Computed values

Compound, Space group, Method, Lowest optical phonon at the zone centre (negative if imaginary) [cm⁻¹]
PNbO4, Cmcm, SevenNet-0 (machine-learned potential), 127.7